When initially bare AlN(10-10), after adsorbing 1.1 HF per nm² (0.93 nm² cell) is calculated with r2SCAN+rVV10, the number of broken back bonds in the cell is 0.0. When AlH2* → AlH* + H* on Al/Sc-terminated Al3Sc(111) is calculated with r2SCAN+rVV10//rev-vdW-DF2 (remark: this method puts whole depositions too far uphill), the reaction energy (each species adsorbed separately) is -0.22 eV. We ran r2SCAN+rVV10 on zinc blende Al0.67Sc0.33N with P on 8.33% of the anion sites (zero stress, one Al32Sc16P4N44 special quasirandom structure (SQS)) (remark: not checked against measurements) and found that its energy relative to the wurtzite phase is 105.5 meV per formula unit. We ran RPBE//rev-vdW-DF2 on the elementary step Al(CH3CH(CH2)CH3)3F* → Al(CH3CH(CH2)CH3)2F* + CH3CH(CH2)CH3* over the Al–Rh-terminated (110) surface of RhAl and found that its activation barrier from the adsorbed reactant is 0.62 eV. We ran RPBE//r2SCAN+rVV10 on the reaction SiH3CH3(g) → SiH2CH3* + H* (dissociative adsorption) at the two atoms of one dimer (bare Ge and bare Ge) on clean Si0.75Ge0.25(001)-(2×1) at the in-plane lattice constant of Si (−1.0% strain) (2.36 nm² slab cell) (remark: not checked against measurements; one random arrangement of the alloy) and found that its adsorption energy before reaction (negative if bound) is 0.13 eV and its reaction energy (from the separated reactants to the product) is -0.85 eV. We ran HSE on La,Gd-codoped polar orthorhombic (Pca2_1) Hf0.5Zr0.5O2 with La on 3.12% and Gd on 3.12% of the cation sites and compensating vacancies on 1.56% of the O sites (zero stress, one Hf15Zr15LaGdO63 special quasirandom structure (SQS)) (remark: not checked against measurements; 4f levels left out) and found that its calculated band gap (counting any defect levels) is 5.0 eV. When the reaction Hf-O + H2 → Hf-H + H-O of one molecule with one Hf-O bond in non-crystalline HfSiO4 (at one representative 2.24 Å Hf–O bond, attacked Hf coordinated by 6 O, leaving O by 1 Si and 2 Hf at 104° and 127° to that bond) is calculated with r2SCAN+rVV10 (remark: this method missed its lab check on reaction energies; a learned potential made the glass; other bonds change too; the search is unsure in glasses with a metal; the attacked bond doesn't fully break), the reaction energy (from the free gas and the empty glass, negative if favourable) is 1.42 eV. We ran transition-state theory on r2SCAN+rVV10 on tetrakis(dimethylamido)molybdenum adsorbed on amorphous Al2O3 surface with an OH density of 7.2 nm⁻² (lateral cell area: 1.11 nm²) (remark: not checked against measurements; a lower, reacted state exists; a structure isn't fully relaxed; one patch of a glass that a learned potential made; the slab has a lower form) and found that its Arrhenius activation energy of molecular desorption (250 °C) is 1.32 eV, its log10 of the prefactor of molecular desorption in s⁻¹ (250 °C) is 21.9, its log10 of the rate constant of molecular desorption in s⁻¹ (150 °C) is 6.1, its log10 of the rate constant of molecular desorption in s⁻¹ (250 °C) is 9.2, its log10 of the rate constant of molecular desorption in s⁻¹ (350 °C) is 11.2 and its log10 of the rate constant of molecular desorption in s⁻¹ (450 °C) is 12.6. We ran LAK on Li2Ga in No. 63 (r²SCAN geometry, c < a < b setting) and found that its ballistic conductance per area (across the (111) plane) is 0.503 ×10¹⁵ S/m². When an unsupported 1.22-nm-thick nanosheet with (11-20) faces, made of Ru in No. 194 (9 atomic layers thick, [0001] transport direction, T = 300 K) is calculated with PBEsol + non-self-consistent spin-orbit coupling on rescaled r2SCAN geometries (remark: not checked against measurements; functionals differ widely on its moments), the ballistic conductance per width is 16.0 G₀/nm, the ballistic conductance per cross-sectional area is 1.02 ×10¹⁵ S/m², the ratio to the bulk's ballistic conductance per area is 0.617 and the ratio to the bulk's conductivity (at the same constant relaxation time) is 0.294. We ran scalar-relativistic r2SCAN on an isolated pair of neutral Sc and Se atoms (lowest electronic state found) and found that its highest occupied orbital energy (1.2 Å apart) is -2.43 eV, its highest occupied orbital energy (1.3 Å apart) is -3.20 eV, its highest occupied orbital energy (1.4 Å apart) is -2.69 eV, its highest occupied orbital energy (1.5 Å apart) is -3.89 eV, its highest occupied orbital energy (1.6 Å apart) is -3.85 eV and its highest occupied orbital energy (1.8 Å apart) is -3.98 eV. When an O atom (neighbours Ga at 1.98 Å (which has 5 O), In at 2.16 Å (4 O), In at 2.22 Å (6 O), In at 2.32 Å (6 O)) in a-InGaZnO4 (cooling rate 3 K/ps) (quenched configuration 2, free of defects, after an energy-lowering rearrangement, broadening width 1 eV, measured ZnO peak used as the energy calibration standard) is calculated with r2SCAN with half a core hole (remark: not checked against measurements; a learned potential made the glass), the peak cross-section of the O K-edge absorption (1st of 2 peaks) is 0.85 Mb and the peak cross-section of the O K-edge absorption (2nd of 2 peaks) is 1.30 Mb. When a regular In–O linkage near the interface of an amorphous Al2O3 film on a bixbyite In2O3(001) surface (0.6 Å into the bixbyite In2O3 from interface 2, total charge 0, reaction: In-O + H2 → In-H + H-O) is calculated with r2SCAN+rVV10 + transition-state theory with a kT/h prefactor (remark: one path at one site in one model; not checked against measurements), the log10 of the zero-point-corrected forward rate per second (at 125 °C) is -4.0 and the log10 of the zero-point-corrected forward rate per second (at 400 °C) is 3.1. When the (110) 180° domain wall in tetragonal BaTiO3 (at -0.5% biaxial strain perpendicular to the polar axis) is calculated with r²SCAN (remark: not checked against measurements; the domains themselves are metastable; the step's two ends differ), the barrier for the whole wall to move one step is 41.4 mJ/m². We ran r²SCAN on an O atom (neighbours In at 2.07 Å (which has 5 O), In at 2.07 Å (6 O), In at 2.08 Å (6 O)) in amorphous InGaO_x (In/Ga = 1/1) (quenched structure 2, no defects) (remark: not checked against measurements; a learned potential made the glass) and found that its initial-state O 1s binding-energy shift (relative to its element's mean in the defect-free film) is -0.42 eV. We ran ωB97M-V//r2SCAN+rVV10 on the ligand transfer O* + SiF4 → O-SiF3* + F*, which hands F to a top Mo atom (originally bonded to 6 O) on adsorbate-free α-MoO3(010) (lateral cell area of 1.29 nm²) (remark: not checked against measurements; a lower path may exist; the slab may be too thin) and found that its activation barrier (from the adsorbed state) is 1.39 eV, its transition-state energy (relative to the separated reactants) is 1.10 eV, its reverse barrier is 0.39 eV and its overall barrier (largest rise from any state to a later one) is 1.39 eV.